## Y₂Ta₂C₃ in C2/m, no. 12
r²SCAN results
unscreened plasma energy of the conduction electrons: 3.37 eV
minimum unscreened ħω_p over polarizations: 2.64 eV
lowest plasmon excitation energy: 16.52 eV
total solar absorptance of an opaque surface: 54 %
visible transmittance T_vis at a film thickness of 10 nm: 32 %
spectral width of the indefinite-permittivity range: 0.00 eV

## ScNbNi4Al2 in P4/mmm
r²SCAN results
unscreened plasma energy of the conduction electrons: 3.98 eV
minimum unscreened ħω_p over polarizations: 3.89 eV
lowest plasmon excitation energy: 15.80 eV
total solar absorptance of an opaque surface: 48 %
visible transmittance T_vis at a film thickness of 10 nm: 25 %
spectral width of the indefinite-permittivity range: 0.00 eV

## Tm₂Ni₂Al in Immm, no. 71
r²SCAN results
unscreened plasma energy of the conduction electrons: 4.19 eV
minimum unscreened ħω_p over polarizations: 2.80 eV
lowest plasmon excitation energy: 14.83 eV
localized surface plasmon resonance quality factor −ε_1/ε_2 at 633 nm: 0.15
total solar absorptance of an opaque surface: 39 %
visible transmittance T_vis at a film thickness of 10 nm: 27 %

## Th2Re2Si2C in C2/m
r²SCAN results
unscreened plasma energy of the conduction electrons: 1.73 eV
minimum unscreened ħω_p over polarizations: 1.51 eV
lowest plasmon excitation energy: 17.09 eV
total solar absorptance of an opaque surface: 50 %
visible transmittance T_vis at a film thickness of 10 nm: 22 %
spectral width of the indefinite-permittivity range: 0.00 eV

## Ba₂Pt₆GaSi in R-3m, no. 166
r²SCAN results
unscreened plasma energy of the conduction electrons: 3.22 eV
minimum unscreened ħω_p over polarizations: 1.69 eV
lowest plasmon excitation energy: 11.30 eV
total solar absorptance of an opaque surface: 46 %
visible transmittance T_vis at a film thickness of 10 nm: 27 %
spectral width of the indefinite-permittivity range: 0.00 eV

## WMo₂ in P-1, no. 2
r²SCAN results
unscreened plasma energy of the conduction electrons: 7.85 eV
minimum unscreened ħω_p over polarizations: 7.52 eV
lowest plasmon excitation energy: 10.90 eV
total solar absorptance of an opaque surface: 35 %
visible transmittance T_vis at a film thickness of 10 nm: 15 %
spectral width of the indefinite-permittivity range: 0.00 eV

## CuIn₃Sn in C2/m, no. 12
r²SCAN results
unscreened plasma energy of the conduction electrons: 6.71 eV
minimum unscreened ħω_p over polarizations: 6.20 eV
lowest plasmon excitation energy: 11.60 eV
localized surface plasmon resonance quality factor −ε_1/ε_2 at 633 nm: 1.4
total solar absorptance of an opaque surface: 17 %
visible transmittance T_vis at a film thickness of 10 nm: 14 %

## Ba₃PtAg₂ in P2/m, no. 10
r²SCAN results
unscreened plasma energy of the conduction electrons: 2.86 eV
minimum unscreened ħω_p over polarizations: 2.27 eV
lowest plasmon excitation energy: 6.49 eV
localized surface plasmon resonance quality factor −ε_1/ε_2 at 633 nm: 0.19
total solar absorptance of an opaque surface: 52 %
visible transmittance T_vis at a film thickness of 10 nm: 52 %